Ru (P63/mmc), in compression along [10-10], other stresses relaxed; RPBE (remark: past the first instability in r2SCAN); σ_true (compression positive) at compressive strain ε = 11.5% 60.3 GPa; σ_true (compression positive) at compressive strain ε = 12% 60.4 GPa; σ_true (compression positive) at compressive strain ε = 12.5% 59.0 GPa
Si(100)(2×1) with OH–Si–Si–H dimers all oriented the same way in the row, after Cl replaces 3.4 OH/nm², recoil ejection of SiCl from the surface, whole SiCl group kicked along the outward surface normal, 3 Si–Si bonds to the surface, group's Si atom 1.95 Å below the topmost atom, 1.18 nm² cell, 0 K; r2SCAN; mean length of its Si-Si bonds to the surface (before the kick) 2.37 Å; Si-Cl bond length within the group (before the kick) 2.07 Å; net charge of the group from Bader analysis before the impulse -0.12 e
GaSb (F-43m), Mn on Ga's site at the intrinsic stacking fault on (111), charge -1; PBEsol on r2SCAN geometries (remark: not checked against measurements); dopant segregation energy at the site closest to the fault plane, taken from the side of the polar fault with the lower dopant energy, negative values meaning segregation is favored -0.010 eV
WOBr⁺ + Br + 2e⁻ channel in electron ionization of gaseous WOBr2; PBE0-D3(BJ)//ωB97X-D3(BJ) (remark: not checked against measurements; a ground state's spin is unsure); thermochemical threshold at 0 K 12.45 eV
hydroxylated monoclinic HfO2(-111), with 2.3 terminal OH and 2.3 bridging OH per nm², C atom (in C9H17HfN2O3; bonded to 2 H, N and O) of the adsorbed product of the step O-Hf(C5H5)(NMe2)2* + O3 → O-Hf(C5H5)(NMe2)(NMeCH2-OOOH)* (earlier: HfCp(NMe2)3 binds at O-H and loses NMe2 as HNMe2), coverage 0.76 per nm²; r2SCAN ΔSCF on r2SCAN+rVV10 geometries (remark: not checked against measurements; the product may have lower forms); carbon 1s binding energy relative to that of C bonded to 3 H and one N in cyclopentadienyl tris(dimethylamino)hafnium vapour 1.31 eV; initial-state contribution to ΔEB(C 1s), referenced to the C site with one N and 3 H neighbors in Hf(C5H5)(NMe2)3(g) 2.53 eV; C 1s XPS shift, final-state part (ref. C bonded to 3 H and 1 N in HfCp(NMe2)3 gas) -1.22 eV
monoclinic zirconium(IV) oxide, Re at the Zr position, M_tot = 1 μ_B at q = -4, M_tot = 0 μ_B at q = -5; DD-r2SCAN (remark: one charge is never the lowest (negative U); such values missed their lab check); energy released on relaxing charge state -4 from the equilibrium geometry of charge state -5 to its own 0.79 eV; Huang–Rhys factor on the q = -4 potential energy surface, starting from the q = -5 structure 18; effective vibrational energy ħΩ of the charge -4 state along the -4/-5 configuration coordinate 34 meV; energy released on relaxing charge state -5 from the equilibrium geometry of charge state -4 to its own 0.74 eV; Huang–Rhys factor on the q = -5 potential energy surface, starting from the q = -4 structure 17; effective vibrational energy ħΩ of the charge -5 state along the -4/-5 configuration coordinate 34 meV
2H-tungsten(IV) selenide, Cr at the W position; r2SCAN+rVV10; shortest Cr–Se bond length, q = -1 2.45 Å; off-center displacement of Cr (charge state -1) 0.10 Å
amorphous TiO2 film surface with an areal OH density of 4.1/nm², MoCl5 adsorbed on a full inhibitor layer of trimethoxy(propyl)silane (bound by Si(nPr)(OMe)3 + H* → SiC5H13O2* + CH4O; 2.0 per nm²), slab cell with a surface area of 1.46 nm²; transition-state theory on HSE06-D3(BJ)//r2SCAN+rVV10 (remark: not checked against measurements; one patch of a glass that a learned potential made; with estimated vibrations); Arrhenius activation energy for molecular desorption (400 °C) 0.72 eV; common logarithm of k_des in s⁻¹ for the molecularly adsorbed species leaving intact at 250 °C 9.5; common logarithm of k_des in s⁻¹ for the molecularly adsorbed species leaving intact at 400 °C 11.1; common logarithm of k_des in s⁻¹ for the molecularly adsorbed species leaving intact at 550 °C 12.1
Al2O3 layer on the (0001) surface of Al0.25Ga0.75N, O atom (bonded to 3 Al at 1.74 to 1.93 Å; 3.1 Å from the defect's centre; 1.2 Å into the amorphous Al2O3 from the interface at the N face (000-1) of Al0.25Ga0.75N) at an O vacancy with added 2 F (charge 0; 1.2 Å into the amorphous Al2O3 from the interface at the N face (000-1) of Al0.25Ga0.75N) in a stack; r2SCAN ΔSCF on HSE06 geometries (remark: atoms' shifts narrowly missed their lab check; one small model of the interface; the glass has partly ordered); O 1s core-level shift relative to the same atom in the defect-free structure -0.59 eV
wurtzite gallium mononitride (P63mc), F–F defect pair (F_i–F_i), charge -1, spin 1/2, about Cs symmetry, nucleus: N with 4 Ga at 1.92 to 1.97 Å, 2.69 Å from the atom with the most spin, mean of 2 alike; r2SCAN on HSE06 geometries (remark: in a test radical the isotropic part was over 25% off the all-electron value); isotropic part of the nitrogen-14 hyperfine tensor 10.4 MHz; ¹⁴N dipolar HFCC A_dip (A∥ = A_iso + 2A_dip) 2.99 MHz
Cp adsorbed on Al/Ni-terminated NiAl(110) precovered with 6.4 Al(CH3) per nm², 0.94 nm² cell; r2SCAN+rVV10//rev-vdW-DF2 (remark: the same calculation in rev-vdW-DF2 missed its lab check on clean surfaces; it binds differently on the clean surface); change in E_ads with respect to the pristine surface (positive = less strongly bound) 1.91 eV
bare TiN(100), reaction Si2Cl6 → SiCl3* + SiCl3*, 1.16 nm² cell, gas at 10 Pa; transition-state theory on rev-vdW-DF2//r2SCAN+rVV10 (remark: this method missed its lab check on sticking probabilities; the adsorbed molecule has a nearly broken bond; with estimated vibrations); Ea(from adsorbed state, 250 °C) in the Arrhenius rate law 0.60 eV; log k (base 10, k in s⁻¹) for the surface reaction from the adsorbed state at 250 °C 7.1; log₁₀ of the forward reaction rate per surface site (s⁻¹) at 250 °C, back reaction ignored 4.1
gas-phase dissociation isoprene → CH2CHC(CH2)2 + H, parent molecule: 2-methyl-1,3-butadiene; ωB97M-V//ωB97X-D3(BJ) (remark: not checked against measurements); dissociation energy at 0 K 3.82 eV
the reaction RhCp(CO)2* → Rh(cyclo[CCHCHCHCH])(CO)2* + H* on Rh(211); r2SCAN+rVV10//rev-vdW-DF2 (remark: the same calculation in rev-vdW-DF2 missed its lab check; a bond is so stretched that an adsorbate may be little more than its pieces; the barrier may be too low, as DFT didn't follow the whole path; it probably has a faster way to split; the slab's lower magnetic state isn't used); transition-state energy relative to the adsorbed reactant 0.52 eV
B-site As substitutional in a freestanding hexagonal BN sheet; dielectric-dependent range-separated hybrid r2SCAN (remark: the conduction band edge is a weakly bound state; such values missed their lab check); (0/+) defect level below the bottom of the conduction band 6.97 eV
neutral O atom interacting with a neutral Ti atom in vacuum, lowest electronic state obtained, classical binary collision, repulsive part of the potential only, energy in the centre-of-mass frame; scalar-relativistic CCSD(T) (remark: not checked against measurements); momentum transfer cross-section σmt at a collision energy of 100 eV 1.99 Å²; momentum transfer cross-section σmt at a collision energy of 300 eV 1.20 Å²; momentum transfer cross-section σmt at a collision energy of 1000 eV 0.573 Å²; momentum transfer cross-section σmt at a collision energy of 3000 eV 0.233 Å²
gaseous NiHBr, name: bromohydridonickel; B2GP-PLYP-D3(BJ)//ωB97X-D3(BJ) (remark: the singlet is spin-contaminated, so the true gap may differ much); ΔE_elec(singlet − triplet) 0.69 eV
SiO2/Si(001) stack (structure 3), Si atom (bonded to 1 H at 1.47 Å and 3 O at 1.61 to 1.64 Å; 3.6 Å into the amorphous SiO2 from the interface) in a stack; r2SCAN ΔSCF on HSE06 geometries (remark: atoms' shifts narrowly missed their lab check; one small model of the interface; the frozen core made Si's shifts 12% too large in test molecules; includes this model's interface dipole); ΔEB(Si 2p) referenced to the average line position inside the silicon 3.75 eV
amorphous In-Ga oxide (In:Ga = 3:1), O atom (neighbours Ga at 1.85 Å (which has 4 O), In at 2.17 Å (5 O), In at 2.23 Å (6 O), In at 2.56 Å (6 O); 2.81 Å from the defect) at interstitial H (charge -1; as H on metal; nearest metals In at 1.9 Å, In at 2.0 Å, Ga at 2.8 Å, Ga at 3.2 Å and In at 3.4 Å); r2SCAN (remark: not checked against measurements; a learned potential made the glass; usually not the lowest form at this charge; without the cell's charged background, about 0.2 eV higher per unit of positive charge; with the core hole its sign may differ); initial-state O 1s binding energy relative to the average for oxygen in the defect-free film -0.01 eV; O 1s binding energy shift in the initial-state approximation, relative to the same atom without the defect -0.28 eV
β-Si3N4(0001) with surface densities of 6.0 NH2/nm² and 6.0 NH/nm², etch step (*N)2Si(OH)2 + H2O(g) → (*N)Si(OH)3 + *NH (H2O breaking the Si-N back bond; once the site has reacted with 1 H2O; the site also has a dative bond to *NH2), A = 1.50 nm² per surface cell; ωB97M-V//r2SCAN+rVV10 (remark: not checked against measurements; other bonds change too); ΔE from the separated reactants to the product -1.44 eV; product energy relative to the isolated reactants, at the most favourable site found -1.64 eV
ligand exchange between [NbO(OH)4(H2O)]⁻ and H2O2 yielding [NbO(O2)(OH)2(H2O)2]⁻ and H2O in aqueous solution, ligand, in any protonation state: peroxide; PBE0-D3(BJ)/SMD//B3LYP-D4 with 12 explicit outer waters (remark: not checked against measurements, and ωB97M-V/SMD's mean absolute error on binding constants is 1.8 log units); decadic logarithm of Keq at 25 °C 7.2
hydroxylated (0001) slab of wurtzite ZnO (bridging OH: 5.6 nm⁻²), In atom (in C2H6In; bonded to 2 C, and to 2 O of the surface) of reacted InMe3 (split into C2H6In (on O) and CH3 (on Zn)), surface concentration Γ = 0.92 nm⁻²; r2SCAN ΔSCF on r2SCAN+rVV10 geometries (remark: not checked against measurements; the slab has an unscreened polarization field; other products may be lower); binding-energy shift ΔEB of the In 3d5/2 peak from In with 3 C neighbours in trimethylindium vapour -3.00 eV; initial-state part of the In 3d5/2 shift (relative to In bonded to 3 C in gaseous InMe3) -1.93 eV; final-state (screening) part of the In 3d5/2 shift (relative to In bonded to 3 C in gaseous InMe3) -1.07 eV
α-cristobalite SiO2(101) at a surface fluorine density of 4.9 nm⁻², ligand transfer F* + Si(CH3)4 → CH3* + SiF(CH3)3, which hands CH3 to a top Si atom (originally bonded to 3 O and 1 F), A = 1.63 nm² per surface cell; rev-vdW-DF2//r2SCAN+rVV10 (remark: not checked against measurements); initial-state adsorption energy E_ads (negative values indicate binding) -0.29 eV; energy of reaction between the separated reactants and the separated products -0.30 eV; reaction energy with products still adsorbed, relative to the separated reactants -0.61 eV; E_des(product) 0.31 eV
gas-phase DEA pathway from NH2OH to the fragment anion OH⁻ and its neutral counterpart NH2, parent molecule: hydroxylamine; ωB97M-V//ωB97X-D3(BJ) (remark: not checked against measurements); thermochemical threshold at 0 K 0.97 eV